Formula & Case & Functional & Remark & Result \\
\hline
first transition state in the aqueous oxidation of the Si-H bond of Si(SiH3)2(OH)-H (a cluster model of silicon) by H2O2 with HCl & 3 further explicit waters, etchant at 1 mol/L, its parts already together, multistep oxidation; at this point: Si-O forms and H transfer & B3LYP-D4/C-PCM & - & Si–H(leaving group) distance 1.466 Å; unsigned wavenumber of the imaginary mode 524 cm^-1; r(Si–O, forming) 2.437 Å; entering group–reaction centre–leaving group angle 76 ° \\
wurtzite ZnO with Ca on 8.33% of the cation sites & (0001) film at 0% biaxial strain, one quasi-random Zn44Ca4O48 cell, lowest unconstrained path found for polarization reversal in 48 formula units & HSE06 on r2SCAN+rVV10 geometries & - & calculated electronic band gap (at the transition state) 2.80 eV \\
RuAl(110)-supported Au_4 cluster (bare support) & lowest-energy isomer identified, without surface reaction & r2SCAN+rVV10 & this method missed its lab check; a larger cell may hold a lower, longer shape; the program warned about an electronic state; the slab's magnetism may be an artefact & average adatom–adatom binding energy per atom of the cluster, isolated-adatom reference (positive = attractive) 0.18 eV; binding energy of one atom to the rest of the adsorbed cluster, relative to an isolated adatom (positive if bound) 0.36 eV; per-atom energy with the bulk metal as zero -0.04 eV; E$_{b}$ = (E$_{slab}$ + n E$_{atom}$ − E$_{cluster}$/slab)/n 3.85 eV; fragmentation energy into adsorbed clusters of 2 and 2 atoms 0.52 eV \\
non-crystalline InGaZnO$_{4}$ formed by cooling at 3 kelvin per picosecond & Ga atom (bonded to 4 O; 3.06 Å from the defect) at an O vacancy with one H 2.2 Å away (charge -1; as H on metal; the missing O was bonded to 2 Ga and 1 Zn; the metals nearest to the vacant site are Ga at 1.6 Å, Ga at 1.6 Å, Zn at 2.1 Å, Ga at 3.2 Å and Zn at 3.4 Å) & HSE06 on r2SCAN geometries & such values missed their lab check; a learned potential made the glass; metals trap two of the electrons, and in HSE06 such forms are almost never as stable as charge +1; the sign means little, as η is near 1 & ⁷¹Ga C_Q -15.2 MHz \\